First-principles data

Compound	Case	Method	Result
gaseous VOCl⁻	quartet, anion of: chlorooxovanadium	ωB97X-D3(BJ)	Hirshfeld charge on V -0.04 e; Hirshfeld charge on O -0.53 e; Hirshfeld charge on Cl -0.43 e; spin population (Hirshfeld) of the vanadium atom 3.04; spin population (Hirshfeld) of the oxygen atom -0.09; spin population (Hirshfeld) of the chlorine atom 0.04
gaseous VO2F	name: fluorodioxovanadium	ωB97X-D3(BJ)	Hirshfeld charge on V 0.86 e; q_Hirshfeld per O atom -0.31 e; Hirshfeld charge on F -0.25 e